{"compound": "TaRuNi4", "space_group": "F-43m", "system": "V_Ni^×, 24-atom simulation cell", "method": "PBEsol+DMFT", "largest lasting moment of a d shell in the paramagnet [μB]": 0.283, "largest instantaneous moment of a d shell [μB]": 1.541}